Q: What does PBEsol on r²SCAN geometries give for the recoil ejection of SiF3 from the surface of Si(100)-(2×1), with one H on each dimer atom, then modified (added HF: 3.4 per nm²) (kick along the outward normal to the group SiF3 as a whole, which has 1 Si-Si bond to the surface and whose Si lies 1.08 Å below the highest atom, 1.18 nm² cell at 0 K) (remark: the same calculation in r2SCAN missed its lab check on differences between elements' cohesive energies)?
A: The energy required to fully detach neutral SiF3 without re-optimisation of either fragment is 3.27 eV.